Calculated properties

harmonic transition-state theory on r²SCAN+rVV10//rev-vdW-DF2 predicts that the reaction RuO(EtCp)* → Ru(EtCp)* + O* on Ru(10-15) (remark: the same calculation in rev-vdW-DF2 missed its lab check on barriers) has a log10(kf/s⁻¹) at 200 °C of 6.1, a log10(kf/s⁻¹) at 300 °C of 7.3, a log10(kf/s⁻¹) at 400 °C of 8.3 and a log10 of the reverse rate constant in s⁻¹ at 300 °C, per site at unit coverages of 0.4.
LAK gives Al4Ca (I4/mmm) (remark: not checked against measurements) a Sharvin conductance per unit area through the (001) plane of 0.253 ×10¹⁵ S/m², a Sharvin conductance per unit area through the (100) plane of 0.437 ×10¹⁵ S/m², a Sharvin conductance per unit area through the (110) plane of 0.440 ×10¹⁵ S/m², a Sharvin conductance per unit area through the (101) plane of 0.416 ×10¹⁵ S/m², a Sharvin conductance per unit area through the (111) plane of 0.429 ×10¹⁵ S/m² and an orientation-averaged ballistic conductance per unit area of 0.381 ×10¹⁵ S/m².
r²SCAN+rVV10//rev-vdW-DF2 predicts that the fragmentation of adsorbed Al(CH3O)(CH3) into Al(CH3) and CH3O adspecies on Al-terminated Al3Ta(110) (remark: this method puts whole depositions too far uphill) has a ΔE_rxn (species adsorbed separately) of 0.72 eV.
DFT (PBEsol) predicts that monolayer MoS2 with an adsorbed Ru_2 cluster (adsorbed without reacting with the surface) (remark: the same calculation in r2SCAN+rVV10 missed its lab check; a much lower form may have been missed; rests on an intact structure that is metastable against reacting with the surface) has an energy of the heaped or upright form less the flat-lying form of 2.51 eV.
DFT (r2SCAN) predicts that B migration by the interstitial mechanism in θ-TaN (P-6m2) (path: the lowest for long-range travel within one plane) (remark: a rival form or path lies close; not checked against measurements) has a lowest eigenvalue of the saddle-point elastic dipole tensor relative to the orientation-averaged ground state (positive for lattice expansion) of -22.5 eV, a middle eigenvalue of ΔP = P_saddle − ⟨P_ground state⟩, with ⟨ ⟩ the average over orientations (positive for lattice expansion) of -3.2 eV and a ΔP_max, largest principal elastic dipole of the transition state after subtracting the orientation-averaged ground-state dipole (positive for dilatation of the crystal) of 7.0 eV.
PBEsol on r²SCAN+rVV10 geometries gives an Y_Hf–V_O pair at the 180° domain wall lying in the (010) plane of the polar o-phase (Pca2₁) of HfO2 (with the tetragonal pattern reversed and the polar layers in register, which is locally Pbca, charge +1, defect at (0, 0, 0) and (0.25, -0.25, 0.25) of the non-polar parent's cell, 3-fold O site, one defect per 53 Å² of wall, wall moving with oxygen staying in its cation tetrahedron) (remark: not checked against measurements; a lower path may be missing; uncorrected for its images' field, which can attract the wall) an energy barrier for the domain wall to step through the defect in the easier direction of 0.482 eV, an activation energy of the single wall step that crosses the defect, taken in the harder direction of 0.483 eV, an overall energy barrier for the domain wall to pass the defect, easier direction of 1.989 eV and an overall DW propagation barrier across the defect site (harder direction) of 2.178 eV.
transition-state theory on CCSD(T)//PBE0-D3(BJ) with Lindemann falloff predicts that the gas-phase reaction Al(C2H5)2(dmap) → Al(CH3N(CH3)CHCH(CH3)O)(C2H5) + C2H6 (dmap: 1-dimethylamino-2-propoxide) (remark: the same calculation in ωB97M-V missed its lab check on main-group rates) has a base-10 logarithm of the reaction rate constant in s⁻¹ at 300 °C in N2 at 100 Pa of -10.0.
ωB97M-V/SMD//B3LYP-D4 gives H3PO4-induced Si–O bond breaking in SiF3-OAs(OH)2, a model compound for arsenic-doped oxide (AsSG), in water (microsolvated by 3 extra waters, 1 mol/L etchant, associative route) (remark: this method missed its lab check; in ωB97M-V/SMD it lies below a neighboring minimum, so is no barrier from that side; a structure keeps a stray imaginary mode) a relative Gibbs energy of the third transition state (hydrogen transfer, 25 °C, separated reactants = 0) of 23.3 kJ mol⁻¹.
HSE06 on r²SCAN geometries predicts that a Zn atom (neighbours O at 1.92, 1.96 and 2.01 Å; H at 1.74 Å; nearest metal In at 3.09 Å; 1.74 Å from the defect) at an O vacancy holding one H (charge +1; as H on metal; the missing O was bonded to 3 In and 1 Zn; nearest metals Zn at 1.9 Å, In at 2.0 Å, In at 2.4 Å, In at 2.4 Å and Ga at 3.5 Å) in InGaZnO4 with an amorphous structure (remark: such values missed their lab check; a learned potential made the glass; the sign means little, as η is near 1) has a zinc-67 quadrupolar coupling C_Q of 21.1 MHz and a ηQ of 0.90.
r²SCAN+rVV10 predicts that HfCl4 adsorbed on Cu(100), with half a layer of Cl in fourfold hollows (c(2×2)) (coverage 0.99 per nm², intact) has a d_min(Hf_ads···Cl_surf), nonbonded of 3.52 Å and a largest Hf-Cl bond length change, adsorbed minus free molecule of 0.008 Å.
PW6B95-D3(BJ)//ωB97X-D3(BJ) gives the product complex of the gas-phase silylation Ni(CH2CHCH2)Cp + Si2H6 → Ni(SiH3)Cp + SiH3CH2CHCH2 (calculated as a singlet) (remark: not checked against measurements) an enthalpy at 298 K with respect to the infinitely separated reactants of -57.1 kJ mol⁻¹.
r²SCAN on PBEsol geometries predicts that substitutional Pt (Mo site) at the mixed-character 1/2⟨111⟩ dislocation with 71° between line and Burgers vector in Mo (Im-3m) (dislocation with b = 1/2⟨111⟩ lying along ⟨111⟩ in the (110) slip plane, defect–image distance 8.1 Å along the line) (remark: this method missed its lab check in other metals) has a defect–dislocation binding energy, positive for attraction of 0.86 eV.
DFT (r2SCAN) predicts that an H atom (neighbours Ga at 1.57 Å (which has 3 O); nearest O at 2.54 and 2.74 Å) at interstitial H (charge -1; as H on metal; nearest metals Ga at 1.6 Å, Ga at 2.4 Å, Zn at 2.4 Å, Ga at 2.8 Å and Zn at 2.9 Å) in a-In–Ga–Zn–O with cation ratio In:Ga:Zn = 1:3:2 (remark: such values missed their lab check, which had only other elements; a learned potential made the glass; usually not the lowest form at this charge; includes a lasting rearrangement of the glass) has a ²H QCC (C_Q) of 0.070 MHz and a ηQ of 0.05.
PBEsol ΔSCF on r²SCAN+rVV10 geometries gives a surface N atom (bonded to 2 H, and to F of the adsorbate; donating an H bond to F, donating an H bond to N; 1.6 Å above the adsorbate-free surface's top heavy atom) beside reacted F2 (split into FH2N (with NH2 from the slab, with no bond to the surface) and F (on Si)) on β-Si3N4(0001) termination carrying 6.0 NH2 + 6.0 NH per nm² (coverage = 0.67/nm2) (remark: its lab check passed, but had no case like this; other products may be lower; less sure, as electrons probably drifted into a level that the hole pulls down) a N 1s BE (vs. E_vac of the adsorbate-free surface, one-point calibration to experiment) of 405.00 eV and a ΔEB(N 1s) relative to the substrate line of 4.45 eV.
r²SCAN+rVV10 predicts that the reaction GeCl4 → GeCl3* + Cl* on amorphous SiO2 after drying, with exposed, strained Si and a free OH coverage of 1.4 per nm² (1.45 nm² of surface per supercell) (remark: not checked against measurements; one patch of a glass that a learned potential made; the slab has a lower form) has an E(adsorbed products) − E(separated reactants) of -1.00 eV.
binary-encounter-Bethe (BEB) theory on Hartree-Fock orbitals with an ωB97M-V threshold gives gaseous SeMeCl (name: chloro(methyl)selenium) (remark: not checked against measurements) a maximum total electron-impact ionization cross section of 10.2 Å² and an electron energy at the ionization cross section maximum of 66 eV.
r²SCAN+rVV10 predicts that the reaction 1/2 N2(g) → N(surface) on Ni(100) + 8.3 N/nm² (adsorbed on the bare surface) (periodic surface cell, 0.96 nm² in area) (remark: this method missed its lab check; its electronic state is in doubt) has a coverage-averaged reaction energy, 0 → this coverage of -1.03 eV and an average ΔE of reaction over the coverage range from 4.2 per nm² to the present coverage of -0.87 eV.
hybrid DFT (HSE06) predicts that interstitial O in amorphous In-Ga-Zn oxide (In:Ga:Zn = 1:2:1) (at a site where it rests at charge 0 as a peroxide ion, with O bonded to Ga at 1.97 Å, Zn at 2.06 Å, and O bonded to In at 2.15 Å, In at 2.16 Å, Fermi level at the conduction band minimum, against ½O2) (remark: a learned potential made the glass; not checked against measurements, and a related check on crystals missed; a single hole may be bound too weakly; one site in one model) has a charged-state formation energy (q = -1) of 0.61 eV.
DFT (r2SCAN) gives Mg in an interstitial position (Mg_i) in YAG (Al5O12Y3) (Ia-3d) (remark: this charge state isn't settled) a r_min(Mg–O), charge state q = +1 of 1.84 Å.
HSE06 on r²SCAN geometries gives a Zn atom (neighbours O at 1.91, 1.95 and 2.02 Å; nearest metal Zn at 2.66 Å; 2.32 Å from the defect) at an O vacancy (charge +1; the missing O was bonded to 1 In and 3 Zn; nearest metals Zn at 1.3 Å, Zn at 1.7 Å, Zn at 2.3 Å, In at 2.6 Å and Zn at 3.3 Å) in amorphous In-Zn mixed oxide with a molar In-to-Zn ratio of 1:5 (remark: not checked against measurements; a learned potential made the glass; it may ionize in a larger cell; the isotropic part lacks core polarization; this form is never the stable one in HSE06) an a_iso(⁶⁷Zn) of 13.8 MHz, a smallest-magnitude principal component of the zinc-67 hyperfine interaction of 12.1 MHz, an intermediate-magnitude principal component of the zinc-67 hyperfine interaction of 13.4 MHz and a principal ⁶⁷Zn HFCC (largest in magnitude) of 15.9 MHz.
LAK on r²SCAN geometries predicts that an O atom (bonded to 1 In and 2 Zn; 3.18 Å from the defect) at an O vacancy (charge 0; the missing O was bonded to 2 In and 2 Zn; nearest metals Zn at 1.8 Å, In at 1.9 Å, Zn at 2.2 Å, In at 2.5 Å and In at 2.9 Å) in a-In–Ga–Zn–O with cation ratio In:Ga:Zn = 2:1:2 (remark: such values missed their lab check; a learned potential made the glass; it may ionize in a larger cell) has a ¹⁷O quadrupole coupling constant (C_Q) of 2.24 MHz.
rev-vdW-DF2//r²SCAN+rVV10 gives the reaction HfCp(NMe2)3 → C11H22HfN3* + H* (by C-H scission; HfCp(NMe2)3 = (cyclopentadienyl)tris(dimethylamido)hafnium) at a full inhibitor layer of benzotriazole (bound by benzotriazole → C6H5N3*; 2.0 per nm²) on clean W(110) (1.48 nm² of surface per supercell) (remark: not checked against measurements; a product has no bond to the surface, and might desorb) an E(adsorbed products) − E(separated reactants) of -0.33 eV.
RPBE gives Nb (Im-3m) (pure shear stress on the (110) plane in the [1-11] direction) a Cauchy shear stress at 1.4% shear strain of 0.43 GPa, a Cauchy shear stress at 3.5% shear strain of 0.83 GPa, a Cauchy shear stress at 7% shear strain of 2.02 GPa, a Cauchy shear stress at 10.5% shear strain of 3.50 GPa, a Cauchy shear stress at 14% shear strain of 4.92 GPa and a Cauchy shear stress at 17.5% shear strain of 6.10 GPa.
PBE0-D3(BJ)//ωB97X-D3(BJ) gives the vapor-phase elimination of atomic H from RuH2Cl to give RuHCl (remark: not checked against measurements; a species has a lower, rearranged form; a ground state's spin is unsure) a D_0 of 2.40 eV.